When the reaction Ru(Me-amd)2(CO)2(g) + 1/8 chd(g) → Ru(s) + 2 CH3NC(CH3)NCH2(g) + 2 CO(g) + 3/4 CH4(g) (Me-amd: N,N'-dimethylacetamidinate, chd: 1,3-cyclohexadiene) is calculated with ωB97M-V with measured sublimation enthalpies (remark: this method missed its lab check), the reaction enthalpy at 298 K is 2.35 eV.
When the reaction Ir(acac)(CO)2(g) + 12 O3(g) → Ir(s) + 7 CO2(g) + 3/2 H2(g) + 12 O2(g) + 2 H2O(g) (acac: acetylacetonate) is calculated with CCSD(T) with measured sublimation enthalpies, the reaction enthalpy at 298 K is -44.39 eV.
When the reaction MoBr4(g) + 2 CH3CH(CH3)OH(g) → Mo(s) + 2 CH3C(CH3)O(g) + 4 HBr(g) is calculated with ωB97M(2) with measured sublimation enthalpies (remark: the same calculation in ωB97M-V missed its lab check), the reaction enthalpy at 298 K is 1.37 eV.
We ran ωB97M-V with measured sublimation enthalpies on the reaction Rh(C2H4)2(acac)(g) + 47/2 H2O2(g) → Rh(s) + 9 CO2(g) + 31 H2O(g) (acac: acetylacetonate) (remark: this method missed its lab check) and found that its reaction enthalpy at 298 K is -77.86 eV.
When the reaction Ru(EtCp)2(g) + AlH3(N(CH3)3)(g) → RuAl(s) + 2 cyclo[C(CHCH3)CHCHCHCH](g) + N(CH3)3(g) + 5/2 H2(g) is calculated with CCSD(T) with measured sublimation enthalpies and rev-vdW-DF2's formation energy of the solid, the reaction enthalpy at 298 K is 1.64 eV.